DFT results

mBEEF predicts that La3Au8In3 (C2/m, No. 12) has a density of states N(E) averaged over approximately EF ± 0.4 eV of 0.500 states/eV per atom.
BEEF-vdW gives a substitutional Lu impurity at the Mn site in Heusler Co2MnGa (Fm-3m, No. 225) (1 out of 8) (remark: doubtful: it includes the strain energy of another functional's geometry) a substitutional energy of 0.38 eV.
hybrid DFT (HSE06) predicts that a neutral Nb antisite on the Zr site (site 2 of 2) in Zr2Ti2NbN5 (R3m, No. 160) (vs. pure elements, 40 atoms/cell) (remark: doubtful: it includes the strain energy of another functional's geometry) has an E_form of 1.21 eV.
DFT (r2SCAN) gives a neutral vacant Cs site (site 1 of 2) in Cs2AcLaS4 (P2/m, No. 10) (vs. pure elements, 32 atoms/cell) an E_form of 3.94 eV.
DFT (PBEsol) predicts that the (010) surface of Hf3Ti2C5 (Immm) (4.5 Å film) has a surface energy σ of 2.00 J m⁻².
HSE12s gives a substitutional Ge impurity at the Si site in Nb2MnSi2 (P4/mbm, No. 127) (1 out of 12) (remark: not the ground state) a density of states N(E) averaged over approximately EF ± 0.4 eV of 0.323 states/eV per atom, a spin polarization near the Fermi level of 57.56 %, a total spin moment ms of the cell of 19.34 μ_B and a maximum spin magnetic moment on a single atom of 4.170 μ_B.
DFT (r2SCAN) gives Li2CuSn2(101) surface (I4_1/amd, No. 141) (film thickness 8.6 Å) a surface energy σ of 0.75 J m⁻².
DFT (r2SCAN) predicts that the (001) surface of Ti5Ru6As (Immm) (19.3 Å film) has a mean NN distance of 2.589 Å, a distance between the top and bottom atomic planes of the slab of 17.50 Å and a shortest interatomic distance d_min of 2.460 Å.
DFT (PBEsol) gives the (10-10) surface of CsC8 (P6/mmm) (8.6 Å film) an E_vac − EF of 2.90 eV.
hybrid DFT (HSE06) gives Mg2Cd3S3Te2(11-20) surface (R3m, No. 160) (film thickness 8.5 Å) a surface energy σ of 0.28 J m⁻².
AM05 gives a neutral vacant Ti site (site 2 of 2) in ordered Zr0.5Ti1.5N (Amm2, No. 38) (24-atom simulation cell) a density of states N(E) averaged over approximately EF ± 0.4 eV of 0.639 states/eV per atom.
optPBE-vdW gives RuB (I4_1md, No. 109) a density of states N(E) averaged over approximately EF ± 0.2 eV of 0.654 states/eV per atom and an avg. Fermi velocity vF of 3.084 10⁵ m/s.